crystal; system; functional; remark; E_f of the substitutional defect relative to bulk Zn and bulk Ru [eV]
substitutional Zn on the Ru site in amorphous Ru80P20; site-averaged; PBEsol on r2SCAN geometries; "not checked against measurements; a learned potential made the glass"; -0.12